{"compound": "rhombohedral Au2 Ir3", "space_group": "R-3m", "method": "PET-OMat-S (machine-learned potential)", "V/N [Å³/atom]": 15.8}
{"compound": "rhombohedral Co9 Ta2 Ti1", "space_group": "R3m", "method": "r²SCAN", "calculated band gap Eg [eV]": 0.00}
{"compound": "In4NP2Sb", "space_group": "Pm", "method": "PET-MAD-S 1.6 (machine-learned potential)", "Debye temperature from elastic wave velocities [K]": 255.7}
{"compound": "monoclinic Mg5 S3 Se2", "space_group": "Cm", "method": "PBEsol", "formation energy from the elements [eV per atom]": -1.33}
{"compound": "tetragonal In3 Mn2 Pt1", "space_group": "P4/mmm", "method": "PBEsol+SOC", "net spin moment [Bohr magnetons per atom]": 1.09}
{"compound": "CaPb3", "space_group": "Pm-3m", "system": "-3% biaxial strain in the (001) plane, other dimensions held", "method": "LDA", "elastic strain energy [meV/atom]": 18.02, "average in-plane stress (σxx + σyy)/2 (tensile > 0) [GPa]": -3.774}
{"compound": "Mg8SeTe7", "space_group": "Pmm2", "method": "SCAN", "V/N [Å³/atom]": 32.5}
{"compound": "cubic Cr2 U1", "space_group": "Fd-3m", "method": "HSE06", "remark": "without LO-TO splitting", "highest optical phonon frequency at Γ [cm⁻¹]": 382}
{"compound": "rhombohedral S4 Se4 Ti3 W1", "space_group": "R3m", "method": "SevenNet-l3i5 (machine-learned potential)", "VRH shear modulus G [GPa]": 14.98, "VRH-averaged elastic modulus E [GPa]": 39.91, "elastic modulus C11 [GPa]": 60.65, "elastic modulus C12 [GPa]": 27.46, "elastic modulus C13 [GPa]": 27.88, "elastic modulus C33 [GPa]": 69.63}
{"compound": "NiAg8", "space_group": "I4/mmm", "method": "PBEsol", "remark": "doubtful: two programs disagree under PBEsol", "RI at 193 nm": 0.997}
{"compound": "tetragonal Fr2 H4 Ni1", "space_group": "I4/mmm", "system": "using the Fr2PtH4 cell parameters", "method": "r²SCAN+rVV10", "electron effective mass [m_0]": 0.50}
{"compound": "BeSnPSb", "space_group": "Cc", "method": "PBEsol", "compression modulus [GPa]": 63}